## amorphous germanium-tellurium-sulfur (34 at.% Ge, 26 at.% Te and 40 at.% S)
r2SCAN with HSE06's shift results
remark: a learned potential made the glass
refractive index at 1550 nm: 2.843

## a-Ge5Sb2S3
r2SCAN with HSE06's shift results
remark: a learned potential made the glass
refractive index at 1550 nm: 4.487

## amorphous gallium-tellurium-sulfur (18 at.% Ga, 50 at.% Te and 32 at.% S)
r2SCAN with HSE06's shift results
remark: a learned potential made the glass
refractive index at 1550 nm: 4.029

## amorphous arsenic-antimony-tellurium-selenium (20 at.% As, 8 at.% Sb, 42 at.% Te and 30 at.% Se)
r2SCAN with HSE06's shift results
remark: a learned potential made the glass
refractive index at 1550 nm: 4.222

## amorphous As50Sb10Te40
r2SCAN with HSE06's shift results
remark: a learned potential made the glass
refractive index at 1550 nm: 4.621

## a-GeTe2Se2
r2SCAN with HSE06's shift results
remark: a learned potential made the glass
refractive index at 1550 nm: 3.180

## amorphous arsenic-tellurium-selenium (5 at.% As, 74 at.% Te and 21 at.% Se)
r2SCAN with HSE06's shift results
remark: a learned potential made the glass
refractive index at 1550 nm: 4.630

## amorphous germanium-tellurium (26 at.% Ge and 74 at.% Te)
r2SCAN with HSE06's shift results
remark: a learned potential made the glass
refractive index at 1550 nm: 4.467